DFT results

crystal, space group, case, functional, remark, result
Mn3Al4, No. 139, -, revTPSS, the magnetic order is undecided, maximum local magnetic moment 0.99 μB; saturation magnetization 0.07 T; modulus of the electron spin polarization P(EF) 31 %; energy gain of the FM state over the most stable alternative spin configuration 4 meV per magnetic atom
κ-Hf9Mo4B (10-11) surface, -, -, r²SCAN, -, work function φ 3.9 eV
CoPt3Si8, No. 221, -, LDA, -, bulk modulus K 179 GPa
NiRu5, No. 189, helium interstitial defect (He_i), r²SCAN, in a cell of 18 atoms, binding energy of an extra helium atom to the host lattice -5.00 eV; relaxation volume Ω_rel of an interstitial helium atom 6.2 Å^3
Pt4Zn3Al, I4/mmm, (114) surface, RPBE, -, E_ads(H) from RPBE -0.21 eV; RPBE adsorption energy of CO -0.976 eV; difference in adsorption energy (H minus CO) calculated with the RPBE functional 0.77 eV
In7Ga24ZrN32, No. 215, -, r2SCANh, -, formation energy from the elements -0.5 eV per atom
LuFe6Sn6, No. 191, -, PBEsol, -, magnetic moment per atom 0.0 μ_B/atom
CrPt2, No. 139, -, r²SCAN, -, D_calc 16.82 g/cc; energy above the convex hull of competing phases -31 meV atom⁻¹; cohesive energy per atom 5.34 eV per atom; density of states at the Fermi level 0.56 per eV per atom
NaNb6Te6Se2, No. 147, -, r2SCAN+rVV10, -, formation energy from the elements -0.7 eV per atom
Heusler Ni2ZrGa, No. 225, -, r2SCAN+rVV10, -, magnetic moment per atom 0.0 μ_B/atom
Tl4TeSe5, No. 2, -, HSE06, -, theoretical minimum vertical gap between the valence and conduction bands 1.08 eV; theoretical fundamental gap including spin–orbit effects 0.90 eV
PrMg2Au4, No. 139, -, r²SCAN, -, D_calc 11.62 g/cc; energy above the convex hull of competing phases -11 meV atom⁻¹; density of states at the Fermi level 0.42 per eV per atom